Calculated properties

Within the study of a defect (r2SCAN, against HSE06's band edges), bismuth incorporated on the magnesium sublattice in MgO8Zn7 (P3m1, trigonal) is found to have a mid-gap defect formation energy in the most favourable chemical-potential limit of 0.27 eV.
Within the study of a defect (r2SCAN, against HSE06's band edges), sodium at an interstitial site in Ba3Lu2O6 (I4/mmm, tetragonal) is found to have a mid-gap defect formation energy in the most favourable chemical-potential limit of 0.01 eV and an interstitial formation energy at mid-gap (elemental reference) of 0.01 eV.
Within the study of a defect (r2SCAN, against HSE06's band edges), copper at an interstitial site in Dy2O3 (dysprosium oxide) (P-3m1, trigonal) is found to have a mid-gap defect formation energy in the most favourable chemical-potential limit of 3.48 eV and an interstitial formation energy at mid-gap (elemental reference) of 3.48 eV.
Within the study of a defect (r2SCAN+rVV10, against HSE06's band edges), tungsten incorporated on the antimony sublattice in SSb2Se2 (R-3m, rhombohedral) is found to have a mid-gap defect formation energy in the most favourable chemical-potential limit of 1.77 eV.
Within the study of a defect (r2SCAN, against HSE06's band edges, with one trapped carrier's self-interaction removed), interstitial Li in Ga2Al4O9 (P-3c1) is found to have a mid-gap defect formation energy in the most favourable chemical-potential limit of 1.49 eV and an interstitial formation energy at mid-gap (elemental reference) of -0.85 eV.
Within the study of a defect (r2SCAN, against HSE06's band edges), cadmium at an interstitial site in skutterudite cobalt triarsenide is found to have a mid-gap defect formation energy in the most favourable chemical-potential limit of 1.07 eV and an interstitial formation energy at mid-gap (elemental reference) of 0.97 eV.
Silver incorporated on the magnesium sublattice in Cd3Mg2Se5 (I-4m2, tetragonal) was studied in the study of a defect (r2SCAN+rVV10, against HSE06's band edges, with one trapped carrier's self-interaction removed), where its mid-gap defect formation energy in the most favourable chemical-potential limit equals 0.62 eV.
Within the study of a defect (r2SCAN, against HSE06's band edges), silver incorporated on the copper sublattice in Cu2S2Se2SiZn (C2, monoclinic) is found to have a mid-gap defect formation energy in the most favourable chemical-potential limit of 0.49 eV.
Within the study of a defect (r2SCAN, against HSE06's band edges), lithium at an interstitial site in wurtzite silicon carbide is found to have a mid-gap defect formation energy in the most favourable chemical-potential limit of 1.70 eV and an interstitial formation energy at mid-gap (elemental reference) of 1.53 eV.
Phosphorus incorporated on the sulfur sublattice in Cd3MgS4 (P-43m, cubic) was studied in the study of a defect (r2SCAN+rVV10, against HSE06's band edges, with one trapped carrier's self-interaction removed), where its mid-gap defect formation energy in the most favourable chemical-potential limit equals 1.42 eV.
Aluminum incorporated on the silicon sublattice in Ba3S5Si (Pnma, orthorhombic) was studied in the study of a defect (r2SCAN+rVV10, against HSE06's band edges, with one trapped carrier's self-interaction removed), where its mid-gap defect formation energy in the most favourable chemical-potential limit equals -0.80 eV.
Mg on Bi's site in Bi2MoO6 (Aea2) was studied in the study of a defect (r2SCAN, against HSE06's band edges), where its mid-gap defect formation energy in the most favourable chemical-potential limit equals 1.33 eV.
Palladium incorporated on the indium sublattice in GaIn3P4 (P-43m, cubic) was studied in the study of a defect (r2SCAN, against HSE06's band edges), where its mid-gap defect formation energy in the most favourable chemical-potential limit equals 2.21 eV.
Nickel incorporated on the aluminum sublattice in Al2Cu2SSe3 (C2, monoclinic) was studied in the study of a defect (r2SCAN, against HSE06's band edges), where its mid-gap defect formation energy in the most favourable chemical-potential limit equals 0.11 eV.
Interstitial Mo in beta-MgMoO4 (C2/m) was studied in the study of a defect (r2SCAN, against HSE06's band edges), where its mid-gap defect formation energy in the most favourable chemical-potential limit equals 3.22 eV and its interstitial formation energy at mid-gap (elemental reference) equals 1.50 eV.
Interstitial Ni in ZnBeSi2N4 (I-4) was studied in the study of a defect (r2SCAN, against HSE06's band edges), where its mid-gap defect formation energy in the most favourable chemical-potential limit equals 4.31 eV and its interstitial formation energy at mid-gap (elemental reference) equals 3.99 eV.
Within the study of a defect (r2SCAN, against HSE06's band edges), lithium incorporated on the cadmium sublattice in Cd2S3Zn (Imm2, orthorhombic) is found to have a mid-gap defect formation energy in the most favourable chemical-potential limit of 0.23 eV.
Within the study of a defect (r2SCAN, against HSE06's band edges), vanadium incorporated on the scandium sublattice in Nb3O24Sc11 (P1, triclinic) is found to have a mid-gap defect formation energy in the most favourable chemical-potential limit of -0.19 eV.
Sodium at an interstitial site in Bi14Mo5O36 (C2, monoclinic) was studied in the study of a defect (r2SCAN, against HSE06's band edges, with one trapped carrier's self-interaction removed), where its mid-gap defect formation energy in the most favourable chemical-potential limit equals 0.07 eV and its interstitial formation energy at mid-gap (elemental reference) equals -2.10 eV.
Interstitial Na in rock-salt CaO (Fm-3m) was studied in the study of a defect (r2SCAN, against HSE06's band edges), where its mid-gap defect formation energy in the most favourable chemical-potential limit equals 3.01 eV and its interstitial formation energy at mid-gap (elemental reference) equals 3.01 eV.
Within the study of a defect (r2SCAN, against HSE06's band edges), arsenic at an interstitial site in Bi2O7Si2 (C2/m, monoclinic) is found to have a mid-gap defect formation energy in the most favourable chemical-potential limit of 1.97 eV and an interstitial formation energy at mid-gap (elemental reference) of 1.97 eV.
As on S's site in Sr2ZnS3 (Pnma) was studied in the study of a defect (r2SCAN, against HSE06's band edges), where its mid-gap defect formation energy in the most favourable chemical-potential limit equals 0.88 eV.
Within the study of a defect (r2SCAN+rVV10, against HSE06's band edges), palladium incorporated on the silver sublattice in Ag3Ge3P6Sn2 (I-43m, cubic) is found to have a mid-gap defect formation energy in the most favourable chemical-potential limit of 0.25 eV.
Interstitial N in Cd3Se2S (Cc) was studied in the study of a defect (r2SCAN+rVV10, against HSE06's band edges), where its mid-gap defect formation energy in the most favourable chemical-potential limit equals 4.08 eV and its interstitial formation energy at mid-gap (elemental reference) equals 3.05 eV.
Within the study of a defect (r2SCAN, against HSE06's band edges), copper incorporated on the germanium sublattice in BaGe4O9 (barium tetragermanate) (P321, trigonal) is found to have a mid-gap defect formation energy in the most favourable chemical-potential limit of 1.70 eV.
Within the study of a defect (r2SCAN, against HSE06's band edges), chlorine incorporated on the sulfur sublattice in S2TeZn3 (Cc, monoclinic) is found to have a mid-gap defect formation energy in the most favourable chemical-potential limit of 0.38 eV.
Within the study of a defect (r2SCAN, against HSE06's band edges), phosphorus at an interstitial site in Bi2O2S (bismuth oxysulfide) (Pnnm, orthorhombic) is found to have a mid-gap defect formation energy in the most favourable chemical-potential limit of 1.86 eV and an interstitial formation energy at mid-gap (elemental reference) of -1.70 eV.
Interstitial Cl in Bi7Ta3O18 (P1) was studied in the study of a defect (r2SCAN, against HSE06's band edges), where its mid-gap defect formation energy in the most favourable chemical-potential limit equals 2.39 eV and its interstitial formation energy at mid-gap (elemental reference) equals 0.53 eV.
Within the study of a defect (r2SCAN, against HSE06's band edges), hydrogen at an interstitial site in Bi2Ca2O5 (P-1, triclinic) is found to have a mid-gap defect formation energy in the most favourable chemical-potential limit of 0.17 eV.
Tantalum incorporated on the silver sublattice in Ag2GeS2Se (Cmc2_1, orthorhombic) was studied in the study of a defect (r2SCAN, against HSE06's band edges), where its mid-gap defect formation energy in the most favourable chemical-potential limit equals 2.96 eV.
Fluorine at an interstitial site in SSe3Zn4 (R3m, rhombohedral) was studied in the study of a defect (r2SCAN, against HSE06's band edges), where its mid-gap defect formation energy in the most favourable chemical-potential limit equals 0.76 eV and its interstitial formation energy at mid-gap (elemental reference) equals -2.28 eV.
Within the study of a defect (r2SCAN, against HSE06's band edges), iron at an interstitial site in m-hafnium oxide is found to have a mid-gap defect formation energy in the most favourable chemical-potential limit of 2.51 eV and an interstitial formation energy at mid-gap (elemental reference) of 2.51 eV.